Simulation summary

Q: What does r2SCAN meta-GGA give for Ge at the Se position in Zn4SeS3 (P-43m) (an ordered alloy) (remark: the spin is unsure; this charge state isn't settled)?
A: The local magnetic moment on the Ge atom in charge state +1, within its PAW sphere is 0.83 Bohr magnetons, the local magnetic moment on the Ge atom in charge state 0, within its PAW sphere is 0.54 Bohr magnetons and the local magnetic moment on the Ge atom in charge state -1, within its PAW sphere is 0.26 Bohr magnetons.